Simulation summary

[HSE06 hybrid DFT] monoclinic Hf7TeO16 (space group P2_1): calculated least direct gap = 4.31 eV
[r2SCAN meta-GGA] cubic Zr3InC (space group Pm-3m): energy of formation = -0.65 eV per atom
[r2SCAN meta-GGA] monoclinic W4Ni2Rh3Ir7(201) surface (space group Pm), treated as non-magnetic: surface energy = 3.04 J/m²
[DFT (PBEsol)] cubic PdPtIn2 (space group Fm-3m), compare: mixture: volume in PBEsol = 17.26 Å³ per atom, formation energy in PBEsol = -0.481 eV per atom
[r2SCAN meta-GGA] orthorhombic MgHf2N3 (space group Pnma): shear modulus = 183 GPa, Young's modulus = 439 GPa
[r2SCAN meta-GGA] orthorhombic BaAg2SiSe4 (space group I222): electronic permittivity by r2SCAN = 6.61
[HSE06 hybrid DFT] cubic La7YAl8O24 (space group Pm-3m): energy of formation = -3.42 eV per atom
[r2SCAN+rVV10] tetragonal LaDyO2Cl2 (space group P4/nmm): hole self-trapping energy = 0.58 eV, depth of the self-trapped hole's level = 1.74 eV, hole hopping barrier = 0.00 eV
[r2SCANh] orthorhombic In12Ga11Sn2P23 (space group Pmm2): volume = 23.4 Å³ per atom
[r2SCAN for the defects, against the other code's G0W0 band edges] orthorhombic Cd2SiO4 (space group Fddd): n-type doping limit below G0W0's conduction-band bottom = -0.84 eV
[HSE06 hybrid DFT] NaNdO2 (space group I41/amd) (remark: 4f levels left out): calculated least direct gap = 4.97 eV
[r2SCAN meta-GGA] rhombohedral CoGa4(11-26) surface (space group R-3m), treated as non-magnetic: work function = 4.44 eV